Simulation summary

HfNi₂Al₅ (space group I4/mmm), (1 1 4) surface plane by the study of adsorption in BEEF-vdW (on RPBE's structures) -> standard deviation of the chlorine adsorption energy over the BEEF-vdW ensemble 0.18 eV